crystal, symmetry, method, result
As2 Hg1 Na4, #166, r2SCAN+rVV10, mean Na on-site force constant 31 N/m; mean Hg on-site force constant 107 N/m; mean As on-site force constant 93 N/m
Bi2 O5 Si1, #15, r2SCAN, mean Bi on-site force constant 181 N/m; mean Si on-site force constant 685 N/m; mean O on-site force constant 219 N/m
F4 Mn1 Zn1, #14, r2SCAN+U, mean Zn on-site force constant 170 N/m; mean Mn on-site force constant 167 N/m; mean F on-site force constant 100 N/m
Ge1 In1 Te3, #162, r2SCAN+rVV10, mean In on-site force constant 69 N/m; mean Ge on-site force constant 185 N/m; mean Te on-site force constant 90 N/m